Calculated properties

At the HSE06 level, Na4Cr3VO8 (R-3m) shows a computed band gap of 2.93 eV.
According to r2SCAN+rVV10, C10H10N2 (P21) has an average Bader volume per C atom of 9.8 Å³, an average Bader volume per H atom of 6.6 Å³ and an average Bader volume per N atom of 17.2 Å³.
According to r2SCAN+rVV10, RhSnTe4 (C2/m) has a reflectance at a wavelength of 450 nm of 56 %, a reflectance at a wavelength of 550 nm of 50 %, a reflectance at a wavelength of 633 nm of 49 % and a reflectance at a wavelength of 650 nm of 49 %.
According to r²SCAN, Na7O6P (Ibam) has a number of 3p electrons per phosphorus atom in filled states of 1.1, a barycentre of the filled part of the P 3p band referenced to the valence band edge Ev of -6.76 eV, a number of 2p electrons per oxygen atom in filled states of 5.2 and a barycentre of the filled part of the O 2p band referenced to the valence band edge Ev of -3.01 eV.
According to r2SCAN+rVV10, NbMn2Se6 (C2/m) has an elastic constant C46 of 5.0 GPa.
At the r²SCAN level, Rh5HfSc4 (P4/mmm) shows a plasma frequency of 4.40 eV, a vF,rms of 4.90 ×10⁵ m/s, a ρ·λ of 13.6 ×10⁻¹⁶ Ω m², an ωp,min of 4.28 eV, a largest principal value of ωp of 4.46 eV and a product of resistivity and electron mean free path along the most favourable axis of 13.0 ×10⁻¹⁶ Ω m².
According to r²SCAN, IrNi12Co3 (P4/mmm) has an electronic DOS at the Fermi energy of 1.08 per eV per atom.
At the r2SCAN+rVV10 shifted to the HSE06 gap level, SnCs2Br2Cl2 (I4/mmm) shows a zero-frequency electronic refractive index of 1.98, an electronic dielectric constant of 3.92, an index of refraction at 589 nm of 2.43, a long-wavelength birefringence of 0.106, a birefringence (λ = 589 nm) of 0.626 and an energy at which direct absorption first reaches 1 per micrometre of 2.00 eV.